Computed values

[DFT (r2SCAN)] monoclinic ScB2N3 in C2/m, no. 12 (remark: doubtful: it includes the strain energy of another functional's geometry): heat of formation = -1.29 eV atom⁻¹